First-principles data

crystal & system & method & remark & result \\
\hline
Ga-Zn-O in the amorphous phase (Ga:Zn at. ratio 1:2) & H atom (neighbours Zn at 1.62 Å (which has 4 O), Zn at 1.69 Å (3 O); nearest O at 2.20 and 2.65 Å) at interstitial H (charge 0; as H on metal; nearest metals Zn at 1.6 Å, Zn at 1.7 Å, Ga at 2.6 Å, Zn at 2.7 Å and Zn at 2.9 Å) & r2SCAN meta-GGA & a learned potential made the glass; the structure isn't a minimum in HSE06; this form is never the stable one in HSE06 & s-projected atomic spin population (PAW sphere) 0.073 electrons \\
a-In–Ga–Zn–O with cation ratio In:Ga:Zn = 1:3:6 & H atom (neighbours Zn at 1.66 Å (which has 3 O), Zn at 1.73 Å (3 O); nearest O at 2.52 and 2.53 Å) at interstitial H (charge 0; as H on metal; nearest metals Zn at 1.7 Å, Zn at 1.7 Å, Zn at 2.8 Å, Zn at 3.0 Å and Zn at 3.1 Å) & HSE06 on r2SCAN geometries & a learned potential made the glass; the structure isn't a minimum in HSE06; this form is never the stable one in HSE06 & s-projected atomic spin population (PAW sphere) 0.137 electrons \\
a-In–Ga–Zn–O with cation ratio In:Ga:Zn = 3:2:1 & In atom (neighbours O at 2.12, 2.14, 2.15 and 2.19 Å; nearest metal Zn at 3.10 Å; 2.06 Å from the defect) with the most spin in its sphere at an O vacancy (charge +1; the missing O was bonded to 3 In; nearest metals In at 2.1 Å, In at 2.2 Å, In at 2.3 Å, Ga at 3.0 Å and Ga at 3.4 Å) & HSE06 on r2SCAN geometries & a learned potential made the glass; it may ionize in a larger cell; this form is never the stable one in HSE06 & s-projected atomic spin population (PAW sphere) 0.094 electrons; spin-up minus spin-down p occupancy of the atom's PAW sphere 0.060 electrons; spin-up minus spin-down d occupation in the atom's PAW sphere 0.010 electrons \\
a-In–Ga–Zn–O with cation ratio In:Ga:Zn = 5:1:6 & O atom (neighbours In at 2.09 Å (which has 5 O), In at 2.15 Å (6 O), In at 2.36 Å (5 O), In at 2.41 Å (5 O); 3.05 Å from the defect) at an O vacancy (charge +1; the missing O was bonded to 2 In and 2 Zn; nearest metals In at 2.0 Å, Zn at 2.0 Å, In at 2.5 Å, Zn at 2.7 Å and Zn at 3.1 Å) & LAK on r2SCAN geometries & a learned potential made the glass; it may ionize in a larger cell; this form is never the stable one in HSE06 & s-projected atomic spin population (PAW sphere) 0.010 electrons; spin-up minus spin-down p occupancy of the atom's PAW sphere 0.036 electrons \\
a-In–Ga–Zn–O with cation ratio In:Ga:Zn = 1:2:1 & Ga atom (neighbours O at 1.88, 1.91, 1.93, 1.99 and 1.99 Å; nearest metal In at 2.71 Å; 4.28 Å from the defect) at an O vacancy (charge +1; the missing O was bonded to 3 Ga; nearest metals Ga at 1.7 Å, Ga at 1.9 Å, Ga at 2.6 Å, Ga at 3.4 Å and Zn at 3.4 Å) & r2SCAN meta-GGA & a learned potential made the glass; this form is never the stable one in HSE06 & s-projected atomic spin population (PAW sphere) 0.001 electrons; spin-up minus spin-down p occupancy of the atom's PAW sphere 0.002 electrons; spin-up minus spin-down d occupation in the atom's PAW sphere 0.001 electrons \\
In-Ga-O in the amorphous phase (In:Ga at. ratio 1:1) & H atom (neighbours In at 2.21 Å (which has 5 O); nearest O at 2.60 and 2.63 Å; H at 0.843 Å) at an O vacancy holding two H (charge +1; as H2; the missing O was bonded to 3 Ga; nearest metals Ga at 1.8 Å, Ga at 2.2 Å, Ga at 2.3 Å, Ga at 3.3 Å and In at 3.4 Å) & HSE06 on r2SCAN geometries & a learned potential made the glass; it may ionize in a larger cell; this form is never the stable one in HSE06 & s-projected atomic spin population (PAW sphere) 0.046 electrons \\
In-Zn-O in the amorphous phase (In:Zn at. ratio 1:3) & H atom (neighbours Zn at 1.65 Å (which has 3 O); nearest O at 2.73 and 2.78 Å) at an O vacancy holding one H (charge 0; as H on metal; the missing O was bonded to 2 In and 2 Zn; nearest metals Zn at 2.0 Å, In at 2.1 Å, In at 2.4 Å, Zn at 3.0 Å and Zn at 3.1 Å) & HSE06 on r2SCAN geometries & a learned potential made the glass; this form is never the stable one in HSE06 & s-projected atomic spin population (PAW sphere) 0.027 electrons \\
low-density amorphous InGaZnO$_4$ (5.24 g/cm³) & O atom (neighbours Ga at 1.89 Å (which has 3 O), Zn at 1.97 Å (4 O), In at 2.04 Å (5 O); 3.16 Å from the defect) at an O vacancy (charge +1; the missing O was bonded to 2 Ga and 1 Zn; nearest metals Zn at 1.8 Å, Ga at 1.8 Å, Ga at 2.8 Å, Ga at 3.7 Å and In at 3.9 Å) & HSE06 on r2SCAN geometries & a learned potential made the glass; this form is never the stable one in HSE06 & s-projected atomic spin population (PAW sphere) 0.005 electrons; spin-up minus spin-down p occupancy of the atom's PAW sphere 0.056 electrons \\